DFT results

Within r²SCAN, the (0001) surface plane of PbSb2O6-type strontium metaantimonate is found to have an IP of 4.98 eV.

Within r²SCAN, the (11-20) surface plane of rhombohedral aluminum monoselenide [R3m] is found to have a surface energy γ of 0.73 J/m2.